formula, system, functional, remark, eigenvalue of the ¹³⁹La hyperfine interaction tensor with the smallest absolute value [MHz], ¹³⁹La A-tensor principal component (intermediate in magnitude) [MHz], principal ¹³⁹La hyperfine coupling of largest magnitude [MHz]
hexagonal La2O3, "substitutional Al on the La site next to an O vacancy defect, charge -1, spin 1/2, on the O site with 4 La at a mean 2.39 Å, about Cs symmetry, nucleus: La with 7 O at 2.33 to 2.73 Å, 3.85 Å from the atom with the most spin, mean of 2 alike", HSE, "hardly checked against measurements for such a metal; the orbital term is left out, and may be large; the isotropic part lacks core polarization", 15.2, 16.3, 16.4